Calculations on Be5PoTe4 [I-4m2] with r2SCAN+rVV10 yield a magnetic moment per atom of 0.00 μ_B/atom.
With r²SCAN, we obtain for ZrB$_{2}$ [I4$_{1}$/amd, #141] a magnetic moment per atom of 0.00 μ_B/atom.